We ran DFT (PBEsol) on α-quartz SiO$_{2}$ (P3$_{1}$21) and found that its total-energy difference E − E_P41212 is 0.55 meV atom⁻¹.
When CO2 (P6422) is calculated with SevenNet-l3i5 (machine-learned potential), the total-energy difference E − E_P41212 is 199.8 meV atom⁻¹.